{"formula": "a-Al2O3 (7.2 OH/nm²)", "case": "reaction [C6H6N]* + GaMe3 → Me* + [C6H6N]GaMe2 (GaMe3 = trimethylgallium) at a full inhibitor layer of aniline (bound by aniline + OH* → C6H6N* + H2O; 4.5 per nm²), less one molecule per cell,, cell footprint 1.11 nm²", "xc": "ωB97M-V//r2SCAN+rVV10", "remark": "not checked against measurements; an unconfirmed saddle; one patch of a glass that a learned potential made; the slab has a lower form", "transition-state energy referenced to the reactants at infinite separation [eV]": 0.24, "transition-state energy relative to the adsorbed state [eV]": 1.27}
{"formula": "amorphous Si3N4 with 4.3 NH2 and 4.3 NH per nm², carrying the product of N-H* + Ru(EtCp)(dmpd) → N-Ru(EtCp)* + Hdmpd", "case": "reaction Ru(EtCp)* + H2 → RuH* + EtCpH, cell footprint 1.16 nm²", "xc": "r2SCAN+rVV10", "remark": "not checked against measurements; a lower path may exist; its edge-sharing tetrahedra may be unusually reactive; one patch of a glass that a learned potential made; the precursor's own reaction is doubtful; the reference surface relaxed to a lower form; the slab has a lower form; the surface rearranged as it relaxed", "transition-state energy referenced to the reactants at infinite separation [eV]": 0.62}
{"formula": "bare (0001) face of ruthenium", "case": "reaction HfCp(NMe2)3 → Hf(C5H5)(NMe2)2* + NMe2* (HfCp(NMe2)3 = (cyclopentadienyl)tris(dimethylamido)hafnium) at a full inhibitor layer of diethyl sulfide (bound by Et2S → C2H5S* + C2H5*; 2.5 per nm²), cell footprint 1.57 nm²", "xc": "r2SCAN+rVV10", "remark": "not checked against measurements; from a constrained structure, not a true saddle; the inhibitors move aside, over an unknown barrier", "transition-state energy referenced to the reactants at infinite separation [eV]": 1.61, "transition-state energy relative to the adsorbed state [eV]": 2.51, "TS energy on the inhibited surface relative to that on the uninhibited surface, each at its best site [eV]": 4.09}
{"formula": "a-SiO2 (4.1 OH/nm²)", "case": "reaction O-H* + Ru(tmm)(CO)3 → O-Ru(CO)3(tmm·H)* (Ru(tmm)(CO)3 = tricarbonyl(trimethylenemethane)ruthenium) at a full inhibitor layer of trimethoxy(propyl)silane (bound by Si(nPr)(OMe)3 + H* → SiC5H13O2* + CH4O; 2.8 per nm²), cell footprint 1.45 nm²", "xc": "ωB97M-V//r2SCAN+rVV10", "remark": "not checked against measurements; from a constrained structure, not a true saddle; one patch of a glass that a learned potential made; the slab has a lower form; the true top may be higher", "transition-state energy referenced to the reactants at infinite separation [eV]": 1.61, "transition-state energy relative to the adsorbed state [eV]": 2.12, "TS energy on the inhibited surface relative to that on the uninhibited surface, each at its best site [eV]": 1.48}
{"formula": "a-HfO2 (6.7 OH/nm²)", "case": "reaction O-H* + Ru(EtCp)2 → O-Ru(EtCp)* + EtCpH (Ru(EtCp)2 = bis(ethylcyclopentadienyl)ruthenium) at a full inhibitor layer of ethanol (bound by EtOH + OH* → C2H5O* + H2O; 5.9 per nm²), less one molecule per cell,, cell footprint 1.19 nm²", "xc": "r2SCAN+rVV10", "remark": "not checked against measurements; an unconfirmed saddle; one patch of a glass that a learned potential made", "transition-state energy referenced to the reactants at infinite separation [eV]": 1.84, "transition-state energy relative to the adsorbed state [eV]": 2.74, "TS energy on the inhibited surface relative to that on the uninhibited surface, each at its best site [eV]": 1.17}
{"formula": "amorphous WO3 with 4.1 OH/nm² (model of the native oxide on W)", "case": "reaction [C4H9O3P]H* + MoCl5 → [C4H9O3P]MoCl4* + HCl at a full inhibitor layer of butylphosphonic acid (bound by BuPO3H2 + OH* → PC4H10O3* + H2O; 1.4 per nm²), less one molecule per cell,, cell footprint 1.46 nm²", "xc": "r2SCAN+rVV10", "remark": "not checked against measurements; from a constrained structure, not a true saddle; one patch of a glass that a learned potential made; the true top may be higher", "transition-state energy referenced to the reactants at infinite separation [eV]": -0.39, "transition-state energy relative to the adsorbed state [eV]": 0.63}
{"formula": "bare TiN(100)", "case": "reaction iPrOH → C3H7O* + H* (by C-H scission, on the surface's metal atoms; iPrOH = isopropanol), 1.16 nm² cell", "xc": "RPBE//r2SCAN+rVV10", "remark": "r2SCAN+rVV10 missed its lab check on barriers", "transition-state energy referenced to the reactants at infinite separation [eV]": 2.12}
{"formula": "bare W(110)", "case": "reaction Hf(OtBu)4 → Hf(OtBu)3* + OtBu* (Hf(OtBu)4 = tetrakis(tert-butoxo)hafnium) at a full inhibitor layer of 3-hexyne (bound by hexyne → C6H9* + ½ H2; 3.4 per nm²), less one molecule per cell,, 1.48 nm² cell", "xc": "r2SCAN+rVV10", "remark": "not checked against measurements", "transition-state energy referenced to the reactants at infinite separation [eV]": 1.57, "transition-state energy relative to the adsorbed state [eV]": 2.64, "TS energy on the inhibited surface relative to that on the uninhibited surface, each at its best site [eV]": 4.48, "final-state energy with products adsorbed, relative to reactants at infinite separation [eV]": 0.62}
{"formula": "bare (111) face of copper", "case": "reaction [C6H5S]* + Ru(EtCp)2 → EtCp* + [C6H5S]Ru(EtCp) (Ru(EtCp)2 = bis(ethylcyclopentadienyl)ruthenium) at a full inhibitor layer of benzenethiol (bound by PhSH → C6H5S* + ½ H2; 5.4 per nm²), less one molecule per cell,, cell footprint 1.48 nm²", "xc": "optB88-vdW//r2SCAN+rVV10", "remark": "not checked against measurements; a higher saddle may lie on the way; an inhibitor lifts off the surface, over an unknown barrier; from a constrained structure, not a true saddle", "transition-state energy referenced to the reactants at infinite separation [eV]": 2.49, "transition-state energy relative to the adsorbed state [eV]": 3.24}